At the GGA-PBEsol level, a sheet of NbSSe (remark: doubtful) shows a WF of 5.69 eV.

At the r²SCAN level, Ti4Ta3VC8 [C2/m] ([001] axis strained uniaxially by -2.4%) shows a computed electronic band gap of 0.00 eV.

At the GFN1-xTB (tight binding) level, CrTi2VC4 [C2/m] ((100) biaxial strain, ε = -0.8%) shows an elastic strain energy of 0.692 meV/atom and a ⟨σ_∥⟩ (tension positive) of -3.390 GPa.

According to GGA-PBE, Te2MoO9 [P-3m1] (5 GPa) has an average volume per atom of 13.5 A^3/atom.

At the TPSS level, ZrCo6Ge4Si2 [P-6m2] shows an electronic density of states near the Fermi level (within about 0.4 eV) of 0.637 states/eV per atom.

At the RPBE level, BaSrZr2O6 [P4/mmm] shows a conduction-band effective mass of 0.50 m0.

According to r²SCAN, NaLaHf2O6 [Amm2] has an average volume per atom of 13.6 A^3/atom.

According to rVV10, NiI2 [C2/m] has a net magnetization of 0.00 μ_B/atom.

According to PBE+D3(BJ), Cd2BiCl [R3m] has a heat of formation of -0.19 eV/atom.

At the r²SCAN level, Si2CGe [P3m1] shows a cell length a of 3.451 Å, a unit-cell edge length c of 5.897 Å, a density of 3.844 g/cm^3, a mean NN distance of 2.039 Å, a shortest center-to-vertex distance in the C coordination polyhedron of 1.915 Å and a longest C bond length in the first coordination shell of 2.065 Å.

According to r²SCAN, GeSi2N4 [P21/m] has a computed electronic band gap of 4.49 eV.

At the PBE+U level, Pb2CdV2O8 [P2_1/m] shows a max. atomic spin moment m_s of 0.000 Bohr magnetons.

At the LDA level, a 2D form of MoReS4 shows an electronic density of states near the Fermi level (within about 0.2 eV) of 0.482 states/eV per atom.

According to GGA-PBE, Ba2PbWO6 [I4/m] has a hole effective mass m_h* harmonically averaged over directions of 0.417 m0.

At the LDA+U level, NiPtF6 [R-3] ((0001) biaxial strain, ε = -0.75%) shows a max. atomic spin moment m_s of 1.711 Bohr magnetons.

According to HSE06@PBE, MgZnSe2 [P3m1] has a computed lowest direct bandgap of 2.802 eV.